Ba2MgGa4Al3 in P-4m2
functional: DFT (r2SCAN)
mean imaginary part of the interband dielectric function from 800 to 2500 nm: 27

TiPdCu in Pnma
functional: DFT (r2SCAN)
mean imaginary part of the interband dielectric function from 800 to 2500 nm: 26

Ir5Zn2SiB2 in No. 127
functional: DFT (r2SCAN)
mean imaginary part of the interband dielectric function from 800 to 2500 nm: 22

Ta4Mn5Al in P4/mmm
functional: DFT (r2SCAN)
mean imaginary part of the interband dielectric function from 800 to 2500 nm: 33

Nb2Ni2Au in No. 127
functional: DFT (r2SCAN)
mean imaginary part of the interband dielectric function from 800 to 2500 nm: 35

MgZrSb2 in No. 164
functional: r²SCAN+rVV10
mean imaginary part of the interband dielectric function from 800 to 2500 nm: 22

CaPd5Sn3 in No. 63
functional: DFT (r2SCAN)
mean imaginary part of the interband dielectric function from 800 to 2500 nm: 42

Zr4CuC2N in No. 166
functional: DFT (r2SCAN)
mean imaginary part of the interband dielectric function from 800 to 2500 nm: 23

BiPd2Se3 in P-3m1
functional: DFT (r2SCAN)
mean imaginary part of the interband dielectric function from 800 to 2500 nm: 40

Ag5AuSn2 in No. 55
functional: DFT (r2SCAN)
mean imaginary part of the interband dielectric function from 800 to 2500 nm: 33

Hf3Pt2Al4 in No. 12
functional: DFT (r2SCAN)
mean imaginary part of the interband dielectric function from 800 to 2500 nm: 34

Sc8GeAs3Te4 in R-3m
functional: DFT (r2SCAN)
mean imaginary part of the interband dielectric function from 800 to 2500 nm: 4.5

HfNiCuAl in No. 216
functional: DFT (r2SCAN)
mean imaginary part of the interband dielectric function from 800 to 2500 nm: 33

Pd4AgSb in No. 12
functional: DFT (r2SCAN)
mean imaginary part of the interband dielectric function from 800 to 2500 nm: 39

Hf2IrPt in No. 63
functional: DFT (r2SCAN)
mean imaginary part of the interband dielectric function from 800 to 2500 nm: 31

Ti2Pt2In in No. 127
functional: DFT (r2SCAN)
mean imaginary part of the interband dielectric function from 800 to 2500 nm: 38